Simulation summary

| Compound | Space group | Functional | E_f [eV/atom] |
|---|---|---|---|
| Ag21Al2Sn | #71 | MACE-MPA-0 (machine-learned potential) | -0.03 |
| CsRbHCl | #160 | hybrid DFT (HSE06) | -1.11 |